DFT results

MgMnFeS3 (P1); r2SCAN+rVV10; net magnetization: 0.00 μB per atom
Au4O5Te (I-4m2); r2SCAN; net magnetization: 0.00 μB per atom